DFT results

r2SCAN with HSE06 band edges predicts that Co on Er's site in KErO2 (R-3m) (remark: further charges may be stable) has a 0–0 transition energy for electron capture starting from charge state 0 of 3.34 eV, a lattice reorganization energy λ (e⁻ capture, initial q = 0) of 1.24 eV, an average phonon energy for electron capture in charge state 0 of 53 meV, a Huang–Rhys factor (lower bound) for electron capture in the 0 charge state of 23.5, a classical barrier for nonradiative electron capture in the 0 charge state of 0.90 eV and a PL peak position for radiative electron capture by the 0 charge state of 2.11 eV.
r2SCAN predicts that a (101)-oriented Sc2SbSe surface (Pmmn, #59) (terminated by SbSe over 2 Sc) has an E_surf of 0.86 J/m^2.
r2SCAN with HSE06 band edges predicts that Si vacancy in CaZrSi2O7 (C2) has a 0–0 transition energy for electron capture starting from charge state -3 of 3.49 eV, a lattice reorganization energy λ (e⁻ capture, initial q = -3) of 1.45 eV, an average phonon energy for electron capture in charge state -3 of 67 meV, a Huang–Rhys factor (lower bound) for electron capture in the -3 charge state of 21.7, a classical barrier for nonradiative electron capture in the -3 charge state of 0.72 eV and a PL peak position for radiative electron capture by the -3 charge state of 2.04 eV.
HSE06 predicts that the (010) surface of Al5O6(BO3) (Cmc21) (ending in Al over half a plane of O, B, half a plane of O and 2 Al, from the bulk band edges) has an E_vac − E_VBM of 9.19 eV.
r2SCAN predicts that a (0001)-oriented NiLaO3 surface (R-3c, #167) (terminated by half a layer of Ni over LaO3) has a shift of the outer Ni atoms toward the vacuum, relative to the slab midplane of -0.53 Å.
r2SCAN gives the (011) surface of Ba2Ca(HPO4)2(H2PO4)2 (P21/c) (ending in BaHO2 over HO, from the bulk band edges) an EA of 0.80 eV.
HSE06 gives a (100)-oriented SnSrGeO5 surface (C2/c, #15) (terminated by O over O and SrSnGeO, from the bulk band edges) an E_vac − E_VBM of 7.82 eV.
r2SCAN gives a (101)-oriented CoMnLaSi2 surface (I-4m2, #119) (terminated by Si over Mn) a vacuum work function of 4.67 eV.